Simulation summary

* tetragonal MoWO6 (P4/nmm), under biaxial strain of -1.5% in the (001) plane: PBEsol energy relative to the unstrained cell 8.559 meV/atom, mean in-plane stress, positive in tension -6.224 GPa
* rhombohedral AlGa2ScSe6 (R3): LDA electron effective mass 0.32 electron masses
* tetragonal HfZrN2 (P4/mmm): r2SCAN volume 11.8 Å³ per atom
* orthorhombic Al4NiPt2Ir (Pmm2): r2SCAN (remark: doubtful: it includes the strain energy of another functional's geometry) formation energy -0.92 eV per atom